DFT results

[PBEsol on HSE06 geometries] carbon (C) (Fd-3m), substitutional nitrogen next to substitutional nitrogen, charge +1, spin 1/2, about D3d symmetry, nucleus: C with 4 C at 1.53 to 1.54 Å, 2.92 Å from the atom with the most spin, mean of 6 alike: isotropic HFCC for ¹³C = 1.06 MHz, b(¹³C) (where A∥ = a + 2b) = 0.49 MHz, atomic spin population (Voronoi partitioning) = 0.000 electrons
[PBEsol on HSE06 geometries] 4H-carborundum (P6_3mc), platinum at an interstitial site, 4H polytype, charge -1, spin 1/2, about C1 symmetry, nucleus: C with 4 Si at 1.81 to 1.89 Å, 1.81 Å from the atom with the most spin: isotropic HFCC for ¹³C = 26.1 MHz, b(¹³C) (where A∥ = a + 2b) = 3.57 MHz, atomic spin population (Voronoi partitioning) = 0.040 electrons